r²SCAN gives a neutral Sr-on-In antisite (site 1 of 3) in Sr2Ag3In4Sn (space group P-4m2) (30-atom cell, from the pure elements) a defect formation enthalpy ΔHf of 0.79 eV.
mBEEF predicts that orthorhombic B4Ti3 (space group Immm) has a DOS within ~0.4 eV of EF of 0.374 states/eV per atom.